weberite Na2CuFeF7 (space group #15)
functional: r²SCAN+U
hull distance: 7 meV atom⁻¹
crystallographic density D_x: 3.59 g cm⁻³